With r2SCAN, against HSE06's band edges, we obtain for an antimony-on-aluminum substitution (SbAl) in Al2Te4O11 (No. 14) a deepest defect energy level (above the VBM or below the CBM, whichever is closer) of 1.55 eV.